Calculated properties

The point defect Te_Ir in Sr4IrO6 in R-3c (1 in 4) was studied in DFT-r2SCAN, where its net spin magnetization integrated over the cell equals 1 Bohr magnetons and its largest atomic spin magnetic moment equals 0.307 Bohr magnetons.

The point defect Hf_V in scandium orthovanadate in Cmcm (1 in 6) was studied in DFT-PBEsol, where its net spin magnetization integrated over the cell equals 1 Bohr magnetons and its largest atomic spin magnetic moment equals 0.241 Bohr magnetons.

Within DFT-HSE06, the point defect Cl_B in HfFe5B2 in Immm (12.5% Cl) is found to have a net spin magnetization integrated over the cell of 49.7 Bohr magnetons and a largest atomic spin magnetic moment of 2.899 Bohr magnetons.

The point defect Mn_Cu in AgCu2PS4 in I-42m (1 in 8) was studied in vdW-DF-cx, where its net spin magnetization integrated over the cell equals 4 Bohr magnetons and its largest atomic spin magnetic moment equals 3.615 Bohr magnetons.

The neutral point defect V_Cl (2-fold site) in potassium trichlorogermanate in P-1 (30-atom cell) was studied in DFT-PBEsol, where its net spin magnetization integrated over the cell equals 1 Bohr magnetons and its largest atomic spin magnetic moment equals 0.292 Bohr magnetons.

A neutral Bi-on-Sr antisite in SrBi2ZrO6 in R3 (40-atom cell) was studied in TASK, where its net spin magnetization integrated over the cell equals 0.995 Bohr magnetons and its largest atomic spin magnetic moment equals 0.425 Bohr magnetons.

Within DFT-PBEsol, the point defect C_N (site 2 of 3) in ordered Ga0.4Al0.6N in C2/m (1 in 20) (remark: doubtful) is found to have a net spin magnetization integrated over the cell of 0.368 Bohr magnetons and a largest atomic spin magnetic moment of 0.092 Bohr magnetons.

A vanadium-on-antimony substitution (site 2 of 2) in GST-124 in R3m (1 in 8) was studied in r²SCAN+rVV10 (remark: doubtful: the moment doesn't fit the electron count, so bands are partly filled on this k-mesh), where its net spin magnetization integrated over the cell equals 2.223 Bohr magnetons and its largest atomic spin magnetic moment equals 2.549 Bohr magnetons.

Within DFT-r2SCAN, Pd substituting for Ag in Ca2AgO6I in R3 (1 in 4) is found to have a net spin magnetization integrated over the cell of 0.999 Bohr magnetons and a largest atomic spin magnetic moment of 0.773 Bohr magnetons.

Cs2Fe2TeI7 in P1 (far pair) was studied in PBEsol+U (remark: not the ground state), where its net spin magnetization integrated over the cell equals 18 Bohr magnetons and its largest atomic spin magnetic moment equals 3.860 Bohr magnetons.

Within DFT-PBEsol, a vanadium-on-manganese substitution in Mn2Al5 in R-3m (1 in 8) (remark: doubtful) is found to have a net spin magnetization integrated over the cell of 1.359 Bohr magnetons.

Within r²SCAN+rVV10, the point defect Bi_Si in MnAlSi in I4mm (1 in 16) is found to have a net spin magnetization integrated over the cell of 1 Bohr magnetons and a largest atomic spin magnetic moment of 0.303 Bohr magnetons.

The point defect Br_Se in Cs4KCuO2Se in P4/mmm (1 in 4) was studied in DFT-PBEsol (remark: doubtful: the moment doesn't fit the electron count, so bands are partly filled on this k-mesh), where its net spin magnetization integrated over the cell equals 0.750 Bohr magnetons and its largest atomic spin magnetic moment equals 0.008 Bohr magnetons.

Within DFT-r2SCAN, the point defect Sb_Pt (site 1 of 2) in TiSn2Pt2Se10 in P3m1 (1 in 6) (remark: doubtful) is found to have a net spin magnetization integrated over the cell of 0.441 Bohr magnetons and a largest atomic spin magnetic moment of 0.043 Bohr magnetons.

Within DFT-PBEsol, the neutral point defect Li_La in LiLaC2O6 in C2/c (40-atom cell) is found to have a net spin magnetization integrated over the cell of 2 Bohr magnetons and a largest atomic spin magnetic moment of 0.145 Bohr magnetons.

The point defect Al_Ge (4-fold site) in MgGe2O5 in C2/c (1 in 8) was studied in DFT-r2SCAN, where its net spin magnetization integrated over the cell equals 1 Bohr magnetons and its largest atomic spin magnetic moment equals 0.150 Bohr magnetons.